Computed values

optB88-vdW//rev-vdW-DF2 run on dissociation of adsorbed Al(N(CH₃)₂)2(Cp) into adsorbed Al(N(CH₃)₂)2 and adsorbed Cp on Al/Rh-terminated RhAl(110) (remark: the same calculation in rev-vdW-DF2 missed its lab check; an earlier saddle may be higher; the top lies below the separated reactants or products) finished: reaction barrier measured from the adsorbed reactant = -0.10 eV, apparent activation barrier, referenced to the gas-phase reactant = -2.81 eV
RPBE//rev-vdW-DF2 run on loss of one H atom from adsorbed NH₃ to the Rh(111) surface, leaving NH₂* and H*, at a NH precoverage of 6.0 per nm², simulation cell of 1.01 nm² in the surface plane finished: reaction barrier measured from the adsorbed reactant = 1.29 eV, activation energy of the reverse reaction from the separately adsorbed products = 0.91 eV, apparent activation barrier, referenced to the gas-phase reactant = 1.24 eV, coverage-induced shift of the transition-state energy from its clean-surface value, both relative to the gas phase = 0.31 eV
RPBE//rev-vdW-DF2 run on CH₂NH* → CH₂* + NH* on Al-terminated γ-TiAl(110) finished: reaction barrier measured from the adsorbed reactant = 0.71 eV, apparent activation barrier, referenced to the gas-phase reactant = 0.00 eV
optB88-vdW//rev-vdW-DF2 run on *CNH → *CN + *H on Al₃Ti(110) (Al-terminated) (remark: the same calculation in rev-vdW-DF2 missed its lab check) finished: reaction barrier measured from the adsorbed reactant = 1.07 eV
r2SCAN+rVV10//rev-vdW-DF2 run on splitting of an adsorbed N₂ molecule into 2 N adatoms on Mo(111) (remark: the same calculation in rev-vdW-DF2 missed its lab check) finished: reaction barrier measured from the adsorbed reactant = 0.21 eV, apparent activation barrier, referenced to the gas-phase reactant = -1.34 eV
rev-vdW-DF2 run on surface reaction Rh(CH₂CHCH₂)₂* → Rh(CH₂CHCH₂)(CH₂CCH₂)* + H* on the Si-terminated MnP-type RhSi(011) surface (axes b < a < c) (remark: this method missed its lab check; the barrier may be too low, as DFT didn't follow the whole path) finished: reaction barrier measured from the adsorbed reactant = 1.09 eV
rev-vdW-DF2 run on dissociation of SiN(C(CH₃)(NCH₃))(CH₃)* into Me-amd* and Si* on the Ru(0001) surface, Me-amd: N,N'-dimethylacetamidinate (remark: this method missed its lab check) finished: reaction barrier measured from the adsorbed reactant = 0.33 eV
optB88-vdW//rev-vdW-DF2 run on CHCHC* → CHC* + CH* step on the Ni-terminated (100) facet of δ-Ni₂Si, indexed with b < a < c (remark: the same calculation in rev-vdW-DF2 missed its lab check) finished: reaction barrier measured from the adsorbed reactant = 1.92 eV
r2SCAN+rVV10//rev-vdW-DF2 run on reaction AlH(iPr-amd)* → AlH* + iPr-amd* on Co(0001), iPr-amd: N,N'-diisopropylacetamidinate (remark: the same calculation in rev-vdW-DF2 missed its lab check; its magnetic state may differ from rev-vdW-DF2's) finished: reaction barrier measured from the adsorbed reactant = 0.31 eV
optB88-vdW//rev-vdW-DF2 run on CHCO* → CH* + CO* on Ir(111) (remark: the same calculation in rev-vdW-DF2 missed its lab check) finished: reaction barrier measured from the adsorbed reactant = 0.44 eV
RPBE//rev-vdW-DF2 run on acetylacetonate release SiI₃OC(CH₃)(CHC(CH₃)(O))* → acac* + SiI₃* on mixed Co/Si-terminated CoSi(100), acac: acetylacetonate (remark: a lower, chelated state may have been missed; only an estimate, as no saddle converged; further bonds break past the saddle) finished: reaction barrier measured from the adsorbed reactant = 0.49 eV
optB88-vdW//rev-vdW-DF2 run on decomposition of adsorbed Zn(C₂H₅)(hfac) to adsorbed Zn(C₂H₅) and adsorbed hfac on Cu(111), hfac: hexafluoroacetylacetonate (remark: the same calculation in rev-vdW-DF2 missed its lab check; the top lies below the separated reactants or products) finished: reaction barrier measured from the adsorbed reactant = 0.24 eV, apparent activation barrier, referenced to the gas-phase reactant = -1.14 eV
rev-vdW-DF2 run on the reaction SiClI* → SiCl* + I* on Si-terminated TaSi2(10-12) (remark: this method missed its lab check) finished: reaction barrier measured from the adsorbed reactant = 0.04 eV
optB88-vdW//rev-vdW-DF2 run on reaction CO* → C* + O* on Si-terminated PtSi(011) (axes b < a < c) (remark: the same calculation in rev-vdW-DF2 missed its lab check; the surface itself rearranges; a much lower path may exist) finished: reaction barrier measured from the adsorbed reactant = 2.19 eV, apparent activation barrier, referenced to the gas-phase reactant = 1.58 eV
r2SCAN+rVV10//rev-vdW-DF2 run on TiI₃* → TiI₂* + I* on the Si-terminated C54-TiSi₂(111) surface (remark: the same calculation in rev-vdW-DF2 missed its lab check) finished: reaction barrier measured from the adsorbed reactant = 0.42 eV
rev-vdW-DF2 run on reaction cyclo[CH2CH2CH2CHCHCH]* → chd* + H* on N/Ti-terminated TiN(100), chd: 1,3-cyclohexadiene (remark: this method missed its lab check) finished: reaction barrier measured from the adsorbed reactant = 1.27 eV
optB88-vdW//rev-vdW-DF2 run on surface reaction AlH₂Cl_ads → AlHCl_ads + H_ads on CoAl(110), Al/Co termination (remark: the same calculation in rev-vdW-DF2 missed its lab check) finished: reaction barrier measured from the adsorbed reactant = 0.01 eV, apparent activation barrier, referenced to the gas-phase reactant = -3.33 eV
optB88-vdW//rev-vdW-DF2 run on CH₃C(CH₃)N* dissociation to CH₃C(CH₂)N* + H* at the (110) surface of tungsten (remark: the same calculation in rev-vdW-DF2 missed its lab check) finished: reaction barrier measured from the adsorbed reactant = 0.65 eV
r2SCAN+rVV10//rev-vdW-DF2 run on Ni(PF₃)₃(a) → Ni(PF₃)₂(a) + PF₃(a), NiSi(111), Ni/Si termination (remark: the same calculation in rev-vdW-DF2 missed its lab check; an earlier saddle may be higher) finished: reaction barrier measured from the adsorbed reactant = 0.40 eV
rev-vdW-DF2 run on the reaction Al(CH3)2Cl* → Al(CH3)Cl* + CH3* on Al-terminated Al3Ta(110) (remark: this method missed its lab check; the saddle has no imaginary mode on a rigid slab) finished: reaction barrier measured from the adsorbed reactant = 0.43 eV, apparent activation barrier, referenced to the gas-phase reactant = -1.08 eV
r2SCAN+rVV10//rev-vdW-DF2 run on Al(C₂H₅)₃Cl(a) → Al(C₂H₅)₂Cl(a) + C₂H₅(a), NiAl(110), Al/Ni termination (remark: the same calculation in rev-vdW-DF2 missed its lab check) finished: reaction barrier measured from the adsorbed reactant = 0.50 eV
optB88-vdW//rev-vdW-DF2 run on *SiCl₂F → *SiClF + *Cl on NiSi₂(111) (Si-terminated) (remark: the same calculation in rev-vdW-DF2 missed its lab check) finished: reaction barrier measured from the adsorbed reactant = 0.87 eV
r2SCAN+rVV10//rev-vdW-DF2 run on the reaction HCOOH* → HCOO* + H* on Ni(111) (remark: the same calculation in rev-vdW-DF2 missed its lab check) finished: reaction barrier measured from the adsorbed reactant = 0.38 eV, apparent activation barrier, referenced to the gas-phase reactant = -0.46 eV
optB88-vdW//rev-vdW-DF2 run on reaction chain-C6* → CCCCC* + C* on Al/Sc-terminated Al3Sc(111), chain-C6: a chain of bare carbon atoms (remark: the same calculation in rev-vdW-DF2 missed its lab check; the surface itself rearranges) finished: reaction barrier measured from the adsorbed reactant = 1.30 eV
rev-vdW-DF2 run on *RuCl₂(CO) → *RuCl(CO) + *Cl on RuAl(100) (Al-terminated) (remark: this method missed its lab check) finished: reaction barrier measured from the adsorbed reactant = 0.14 eV
r2SCAN+rVV10//rev-vdW-DF2 run on formation of CH₃C(C)CH₂* and H* from CH₃C(C)CH₃* on the Mo/N-terminated β-Mo₂N(001) slab (remark: the same calculation in rev-vdW-DF2 missed its lab check) finished: reaction barrier measured from the adsorbed reactant = 0.74 eV
r2SCAN+rVV10//rev-vdW-DF2 run on CH₃C(CH₃)CH₃_ads → CH₃C(CH₂)CH₃_ads + H_ads on silicon-terminated tetragonal WSi₂(112) (remark: the same calculation in rev-vdW-DF2 missed its lab check) finished: reaction barrier measured from the adsorbed reactant = 1.85 eV
RPBE//rev-vdW-DF2 run on Ir(C₂H₄)(CO)₃(a) → Ir(CO)₃(a) + C₂H₄(a), IrAl(110), Al/Ir termination (remark: the barrier may be too low, as DFT didn't follow the whole path; the barrier may be far too high, as the path may not begin at the reactant's lowest pose) finished: reaction barrier measured from the adsorbed reactant = 0.57 eV
optB88-vdW//rev-vdW-DF2 run on *CH₃CH₂CH₂C → *CH₃CH₂CHC + *H on NbSi₂(10-12) (Si-terminated) (remark: the same calculation in rev-vdW-DF2 missed its lab check) finished: reaction barrier measured from the adsorbed reactant = 0.86 eV
rev-vdW-DF2 run on fragmentation Ta(NH)Br₃(a) → TaBr₃(a) + NH(a) on (10-11)-oriented ε-TaN with nitrogen termination (remark: this method missed its lab check; the saddle has no imaginary mode on a rigid slab; the barrier may be too low, as DFT didn't follow the whole path) finished: reaction barrier measured from the adsorbed reactant = 0.60 eV